DFT results

A substitutionally disordered alloy of Cr₀.₂₅Mn₀.₇₅As [No. 194] was studied in r²SCAN, where its mixing energy per atom (ΔE_mix) equals 0.3 meV/atom, its regular-solution coefficient of the mixing energy equals 0.003 eV per shared site, its net spin magnetization equals 1.78 Bohr magnetons per atom, its calculated density equals 6.17 g cm⁻³ and its relative excess volume V^E/V_Vegard equals 1.1 %.

A substitutionally disordered alloy of Nb₃Te₀.₅Au₀.₅ [No. 223] was studied in r²SCAN, where its mixing energy per atom (ΔE_mix) equals 13.8 meV/atom, its regular-solution coefficient of the mixing energy equals 0.221 eV per shared site, its net spin magnetization equals 0.02 Bohr magnetons per atom, its calculated density equals 10.14 g cm⁻³ and its relative excess volume V^E/V_Vegard equals 0.2 %.